## inverse Heusler Mn2RuSi, neutral silicon monovacancy, 32-atom cell, from the pure elements
GGA-PBE results
remark: doubtful
formation energy E_f: 3.9 eV